Computed values

The (210) surface of wurtzite-derived orthorhombic zinc tin nitride (space group Pna2_1, No. 33) was studied in r2SCAN+rVV10 (remark: may be polar), where its surface energy equals 1.91 J m-2.

Within r²SCAN, the (010) surface of Y3Pt4Ge6 (space group P2_1/m, No. 11) is found to have a surface energy of 1.18 J m-2.

The (010) surface of NbTe5 (space group Cmcm, No. 63) was studied in r2SCAN+rVV10, where its surface energy equals 0.15 J m-2.

Within r²SCAN, the (0001) surface of Rh4Cu (space group R-3m, No. 166) is found to have a surface energy of 1.94 J m-2.

The (11-2) surface of SrLaTa2O3N3 (space group Cm, No. 8) was studied in r²SCAN, where its surface energy equals 1.46 J m-2.

Within r²SCAN, the (001) surface of Y3Bi2Te (space group I4/mmm) is found to have a surface energy of 0.53 J m-2.

Within r²SCAN, the (100) surface of Sr2YTaO6 (space group I4/m) is found to have a surface energy of 1.24 J m-2.

The (112) surface of Fe3B4 (space group Immm, No. 71) was studied in r²SCAN, where its surface energy equals 1.90 J m-2.

The (010) surface of Bi2OF4 (space group C2/c) was studied in r2SCAN+rVV10, where its surface energy equals 0.54 J m-2.

Within r2SCAN+rVV10, the (01-12) surface of HgSn2As2 (space group R-3m, No. 166) is found to have a surface energy of 0.53 J m-2.

Within r²SCAN, the (111) surface of MgHfIr2 (space group Fm-3m, No. 225) is found to have a surface energy of 2.65 J m-2.

The (012) surface of Fe13Ge2 (space group P-1, No. 2) was studied in r²SCAN, where its surface energy equals 2.20 J m-2.

Within r²SCAN, the (110) surface of Ti4Rh3 (space group I4/mmm) is found to have a surface energy of 1.86 J m-2.

Within r²SCAN, the (023) surface of LiNb2O5 (space group Cmcm) is found to have a surface energy of 0.84 J m-2.

Within r²SCAN, the (331) surface of ThAl2 (space group Fd-3m) is found to have a surface energy of 1.34 J m-2.

The (111) surface of Zr5AlSn2 (space group I4/mcm, No. 140) was studied in PBEsol, where its surface energy equals 1.83 J m-2.

Within r2SCAN+rVV10, the (001) surface of Sr2Si5N8 (space group Cc, No. 9) (remark: may be polar) is found to have a surface energy of 2.25 J m-2.

The (31-1) surface of SrCa3O4 (space group C2/m) was studied in r2SCAN+U, where its surface energy equals 0.71 J m-2.

Within r²SCAN, the (0001) surface of YRh2Si (space group P63/mmc) is found to have a surface energy of 1.84 J m-2.

Within r2SCAN+rVV10, the (010) surface of (XeF2)(N2O4) (space group P-1, No. 2) is found to have a surface energy of 0.17 J m-2.

Within r²SCAN, the (331) surface of pyrochlore Y2Pt2O7 (remark: may be polar) is found to have a surface energy of 1.89 J m-2.

The (100) surface of Si2(CN2)N2 (space group Aea2, No. 41) was studied in r2SCAN+rVV10, where its surface energy equals 1.50 J m-2.

The (100) surface of zinc chloride (space group I-42d, No. 122) was studied in r2SCAN+rVV10, where its surface energy equals 0.39 J m-2.

The (081) surface of LaTe5 (space group Cmcm, No. 63) was studied in r2SCAN+D4, where its surface energy equals 0.16 J m-2.